When a neutral Si-on-Au antisite defect (5-fold site) in YAu2Al4Si (space group P4/nmm) (supercell size: 32 atoms, reference: pure elements) is calculated with r²SCAN, the energy of formation is 2.45 eV.

We ran r²SCAN on SrPtSbAs (space group Amm2) and found that its formation energy is -0.87 eV/atom.

When Ag substituting for Cu in Ba2IrCuO6 (space group Fm-3m) (1 in 4) is calculated with r²SCAN (remark: doubtful), the mean density of states in a window of roughly ±0.4 eV centred on E_F is 0.388 states/eV per atom, the total spin moment m_s of the cell is 15.59 μ_B and the max. atomic spin moment m_s is 1.292 μ_B.

When a neutral Pt vacancy in VPt2Pd6 (space group Fmmm) (27-atom cell) is calculated with HSE, the mean density of states in a window of roughly ±0.4 eV centred on E_F is 0.673 states/eV per atom.

When ScZr3Sb2P2 (space group Cm) is calculated with GGA-PBEsol, the average volume per atom is 20.7 A^3/atom.

We ran GAM on a (11-20)-oriented K2PdNiH6 surface (space group P-3m1) (slab thickness = 5.6 Å) (remark: doubtful: it includes the strain energy of another functional's geometry) and found that its E_surf is 0.30 J/m^2.

We ran HSE on a Ca-on-Sr substitution in Sr2H3NO6 (space group P-62m) (substitution level 1/4) and found that its computed width of the largest electronic gap close to E_F is 4.724 eV and its computed energy separation between the highest filled and lowest empty states is 4.724 eV.

We ran GGA-PBEsol on an O-on-C substitution in CV2 (space group P-3m1) (substitution level 1/9) and found that its substitution energy E_sub is -2.67 eV.

When a (11-20)-oriented CaAlAsO surface (space group P63mc) (slab thickness = 9.7 Å) is calculated with r2SCAN+D3(BJ), the CBM depth below vacuum is 2.29 eV.

We ran GGA-PBEsol on a Pb-on-Sc substitution in spinel Sc2ZnO4 (substitution level 1/8) (remark: doubtful) and found that its total spin moment m_s of the cell is 0.246 μ_B and its max. atomic spin moment m_s is 0.046 μ_B.

We ran HSE on a S-on-Se substitution in RbAg3Se2 (space group P-3m1) (substitution level 1/12) and found that its computed width of the largest electronic gap close to E_F is 2.582 eV and its computed energy separation between the highest filled and lowest empty states is 2.582 eV.

We ran GGA-PBEsol on a (010)-oriented V4NiGa surface (space group Cmmm) (slab thickness = 18.6 Å) and found that its work function is 5.27 eV.

We ran r²SCAN on the (110) surface of HfV2WN2 (space group P4mm) (8.7 Å film) and found that its mean nearest-neighbour (NN) spacing is 2.062 Å, its film thickness t from the outermost nuclear positions is 6.897 Å and its shortest interatomic distance is 1.928 Å.

When Ca8Pt16Al11GaSi4 (space group Imm2) is calculated with MS-B86bl, the mean density of states in a window of roughly ±0.4 eV centred on E_F is 0.457 states/eV per atom.

We ran r²SCAN on a Ge-on-Si substitution in B20 NiSi (substitution level 1/16) and found that its mean density of states in a window of roughly ±0.4 eV centred on E_F is 0.335 states/eV per atom.

When the (11-20) surface of NbCu2 (space group P6/mmm) (10.6 Å film) is calculated with r2SCAN+D3(BJ)-ATM, the work function is 4.79 eV.

When a (110)-oriented MgTaPt2 surface (space group P4/mmm) (slab thickness = 10.1 Å) is calculated with r²SCAN, the mean nearest-neighbour (NN) spacing is 2.747 Å, the film thickness t from the outermost nuclear positions is 8.910 Å and the shortest interatomic distance is 2.696 Å.

When a Sb-on-Sn substitution (next to 6 S) in NbSnS3Se (space group P3m1) (substitution level 1/6) is calculated with MACE-MPA-0 (machine-learned potential) (remark: doubtful: it includes the strain energy of another functional's geometry), the substitution energy E_sub is 0.92 eV.

When a Na-on-Li substitution in LiO8 (space group P-1) (substitution level 1/4) is calculated with PET-OMat-S (machine-learned potential) (remark: doubtful: it includes the strain energy of another functional's geometry), the substitution energy E_sub is 0.03 eV.

When a 2D sheet of Ge3S2I2 (space group C2/m) (number of layers: 2) is calculated with GAM, the ionization energy is 5.08 eV.

When a sheet of HfZrS2Se2 (space group P21/m) (4 layers) is calculated with r2SCAN+D3(BJ)-ATM, the cleaving energy is 0.27 J/m^2.

We ran BEEF-vdW on a C-on-Se substitution in PdSe2 (space group Pa-3) (substitution level 1/16) and found that its substitution energy E_sub is 3.35 eV.

We ran HSE on Fr4Mg2Se3S (space group Cm) and found that its alloy formation enthalpy from the Ibam parent compounds Fr2MgS2 and Fr2MgSe2 is 0.645 meV per atom.

When a (0001)-oriented Cr3C2 surface (space group R-3c) (slab thickness = 4.5 Å) is calculated with PBEsol+SOC, the magnetic moment per atom is 0.37 μB per atom.